SevenNet-l3i5 (machine-learned potential) run on Ti2Hf2CN (space group Cmmm), (010) surface plane, 11.4 Å film finished: surface energy per unit area = 1.62 J m⁻²
r2SCAN run on wurtzite indium(III) nitride (space group P63mc), (11-20) surface plane, 10.7 Å film finished: surface energy per unit area = 1.53 J m⁻²
MACE-MPA-0 (machine-learned potential) run on Cu2Sb-type MnAlGe (space group P4/nmm), (100) surface, 3.8 Å film finished: surface energy per unit area = 1.31 J m⁻²
MACE-MPA-0 (machine-learned potential) run on t-hafnia, (100) surface plane, 3.6 Å film finished: surface energy per unit area = 0.90 J m⁻²